With r2SCAN+rVV10, we obtain for monoclinic Na₈Ta₂WSe₁₂ (space group Cc, monoclinic) an enthalpy of formation of -1.03 eV/atom. Calculations on tetragonal NaCa₂NiCl₃ (space group P4/mmm, tetragonal) with r2SCAN+rVV10 yield a calculated Eg of 1.02 eV. Calculations on NaTaN2 (space group Pna21) with DFT (r2SCAN) yield a volume of 15.5 A^3/atom. With DFT (r2SCAN), we obtain for RbAlTiO4 (space group Pna21) a volume of 17.0 A^3/atom. Calculations on 4H-silicon carbide with G0W0 from r2SCAN yield a calculated Eg (G0W0) of 3.47 eV. When it is measured, the band gap is 3.26 eV (4H, indirect). Calculations on the (011̄8) rhombohedral TaNb₂C₂ surface (space group R3̄m, rhombohedral) with DFT (r2SCAN) yield an E_surf of 2.39 J/m². Calculations on a (0001) slab of rhombohedral CuS (copper monosulfide) (space group R3̄m, rhombohedral) with the study of adsorption in HSE06 (starting from r2SCAN's structures) yield a ΔE_H* (HSE06) of 0.00 eV. With hybrid DFT (HSE06), we obtain for triclinic Ca₃BeV₁₂O₃₂ (space group P1, triclinic) (remark: the magnetic order is undecided) a total magnetic moment per atom of 0.08 Bohr magnetons per atom. Calculations on the neutral N vacancy in monoclinic Ca₂Mn₂N₃ (space group C2/m, monoclinic) (N-rich limit) with DFT (r2SCAN) yield a defect formation energy of 2.13 eV. With DFT (r2SCAN), we obtain for tetragonal Ba₂ZnAuScO₃ (space group P4/nmm, tetragonal) a K0 of 76 GPa. With hybrid DFT (HSE06), we obtain for tetragonal CaSn₂Te₃ (space group I4/mmm, tetragonal) a calculated Eg of 0.74 eV. With DFT (r2SCAN), we obtain for the (001) surface of FeV3N4 (space group Cm) an E_surf of 1.78 J/m². Calculations on triclinic SnVO₃(PO₄) (space group P1̄, triclinic) with r2SCAN+rVV10 yield a volume of 15.0 A^3/atom. Calculations on cubic Cs₂MgCdF₆ (space group Fm3̄m, cubic) with hybrid DFT (HSE06) yield a calculated Eg (direct) of 7.35 eV. Calculations on monoclinic Fe(SCN)₂ (iron(II) thiocyanate) (space group C2/m, monoclinic) with r2SCAN+rVV10 yield an enthalpy of formation of 0.11 eV/atom. With DFT (r2SCAN), we obtain for tetragonal Mg₂NiRhAs₂ (space group P4̄m2, tetragonal) a total magnetic moment per atom of 0.00 Bohr magnetons per atom. Calculations on orthorhombic SrPtO₃ (space group Pnma, orthorhombic) with DFT (r2SCAN) yield a volume of 12.5 A^3/atom. With DFT (r2SCAN), we obtain for triclinic Rh₅Bi₈ (space group P1̄, triclinic) a shear modulus μ of 26 GPa and a Young's modulus of elasticity of 70 GPa. With DFT (r2SCAN), we obtain for monoclinic Zr₂(CN₂)N₂ (space group P2₁/c, monoclinic) a K0 of 118 GPa. Calculations on rhombohedral ScSbO₃ (space group R3m, rhombohedral) with DD-r2SCANH with spin-orbit coupling yield a calculated Eg of 5.49 eV. With r2SCAN, against HSE06's band edges, we obtain for an In substitutional on Ge in rhombohedral GeAs (germanium arsenide) (space group R3̄, rhombohedral) an In acceptor level above the valence band maximum of 0.46 eV and a min(ET − EV, EC − ET) for the deepest defect level of 0.46 eV. With DD-RSH-CAM, we obtain for monoclinic BaSrAl₂Ge₂N₆ (space group Pc, monoclinic) a calculated electronic band gap from the dielectric-dependent range-separated hybrid DD-RSH-CAM of 4.68 eV. With r2SCAN+U, we obtain for rhombohedral Ni₁₃RuO₁₄ (space group R3̄, rhombohedral) a shear modulus μ of 99 GPa and a Young's modulus of elasticity of 258 GPa. With DFT (r2SCAN), we obtain for tetragonal Zr₄Si₄As₂SeS (space group P4/nmm, tetragonal) a calculated density of 5.68 g cm⁻³, an E_compound − E_competing phases of 26 meV per atom, a cohesion energy of 5.45 eV/atom and a density of states at the Fermi level of 0.22 per eV per atom.